substrate-free ZrO$_{2}$ film 8 cation layers thick, cut parallel to the (011) plane of the non-polar Pbcn crystal, orientation given for a 5.0 × 5.6 × 5.2 Å bulk cell, each surface carrying 2 adsorbed H$_{2}$O per 38 Å² by PBEsol on r2SCAN+rVV10 geometries (remark: not checked against measurements; the Pbcn crystal isn't quite a minimum; it may have no barrier to the lower form; only metastable) → relative energy (references: bulk monoclinic P21/c and free H$_{2}$O, 0 K) 241.7 meV per cation